DFT results

| compound | space group | system | lab value | functional | theoretical minimum vertical band gap [eV] |
|---|---|---|---|---|---|
| ordered AlP0.5As0.5 | R3m, No. 160 | under biaxial strain of +2% in the (0001) plane | - | LDA | 1.710 |
| Ga3P2As | P3m1, No. 156 | - | - | HSE06@PBE | 2.252 |
| Ge2ZrSnO6 | R3m, No. 160 | - | - | revTPSS | 2.756 |
| CsCNO | Pnma | - | - | GGA-PBEsol | 4.482 |
| SnS | - | two-dimensional (2D) nanosheet | - | HSE06 | 3.329 |
| calcite CaCO3 | R-3c | +0.8% biaxial strain in the (0001) plane | - | r²SCAN | 5.844 |
| HfZrSnO6 | P3m1 | at 7.5 GPa | - | HSE06@PBE | 4.858 |
| YLuSi2O7 | C2, No. 5 | at 1.5 GPa | - | GGA-PBEsol | 4.739 |
| ordered ZnSe0.5Te0.5 | P3m1, No. 156 | at 8 GPa | ZnSe0.5Te0.5 (alloy, F-43m) at ambient pressure: band gap = 2.3 eV | r²SCAN | 1.266 |
| SnTiO3 | Amm2, No. 38 | at 5 GPa | - | GGA-PBEsol | 1.677 |
| ordered PbZr0.5Ti0.5O3 | R3m, No. 160 | - | - | GGA-PBE | 2.803 |
| AgLiClBr | P3m1, No. 156 | under biaxial strain of +3% in the (10-10) plane | - | GW (G₀W₀@PBE) | 3.897 |